| crystal | space group | system | method | remark | result | experiment |
|---|---|---|---|---|---|---|
| C4 Cr2 Hf1 Si1 | P3m1, #156 | - | vdW-DF3-opt1 | - | average DOS within approximately ±0.2 eV of the Fermi level 0.453 states/eV per atom | - |
| C4 Cu1 Ga1 N3 P1 | R3m, #160 | - | DFT (PBEsol) | doubtful | hole effective mass (harmonic mean over directions) 2.984 mₑ | - |
| Zn2SeTe | R3m | +2% biaxial strain in the (0001) plane | TASK | - | calculated smallest direct gap 1.864 eV | unstrained ZnSe0.5Te0.5 (alloy, F-43m): band gap = 2.12 eV |
| Co | Pm-3n | - | HSE12 | - | magnetic moment 2.02 μB/atom | Co (P63/mmc): saturation moment per atom = 1.72 μB (extrapolated to 0 K) |
| Ag2 Na1 Rb1 Se2 | P-3m1, #164 | - | MS-PBEl | - | mean atomic volume 27.0 Å³/atom | - |
| Rh3Al5 | P-6m2 | - | PET-OMat-S (machine-learned potential) | without LO-TO splitting | ω_max(Γ) 345 cm-1 | - |
| CaZrTiPt2 | I-4m2 | - | r²SCAN+SOC | - | average DOS within approximately ±0.2 eV of the Fermi level 0.525 states/eV per atom | - |
| B2 In1 Mo4 P1 | P-6m2, #187 | - | PBEsol+DMFT | - | maximum long-time d-shell magnetic moment in the paramagnetic phase 0.102 Bohr magnetons; largest instantaneous d-shell magnetic moment 1.738 Bohr magnetons; quasiparticle mass renormalization 1.096 | - |
| YbOCl | R-3m | at 2 GPa | rVV10 | - | mean atomic volume 18.0 Å³/atom | - |
| Hf3 Zr1 | P-6m2, #187 | - | HISS+SOC | - | calculated bandgap 0.00 eV | - |
| Ge1 Mg2 N4 Si1 | I-4, #82 | - | DFT (PBEsol) | - | conduction-band effective mass 0.35 mₑ | - |
| SrO4Br2 | Ccce | - | rVV10 | - | mean atomic volume 17.3 Å³/atom | - |